Sc<sub>2</sub>InAl<sub>3</sub>N<sub>6</sub> in No. 156, at the lattice parameters of Sc<sub>2</sub>GaAl<sub>3</sub>N<sub>6</sub>; DD-RSH-CAM; computed bandgap energy 2.86 eV
PbGeTeO<sub>6</sub> in No. 149; mBJ; computed bandgap energy 3.52 eV